Computed values

## BiAl5Ga4Sb6As2 [P1]
r2SCAN meta-GGA results
magnetic moment: 0.00 μ_B/atom

## FrPaO3 [Fd-3m]
r2SCAN meta-GGA results
magnetic moment: 0.00 μ_B/atom

## SnTi3O8 [P-4m2]
r²SCAN+U results
magnetic moment: 0.00 μ_B/atom

## AlScO3 [Pbcn]
DFT (PBEsol) results
magnetic moment: 0.00 μ_B/atom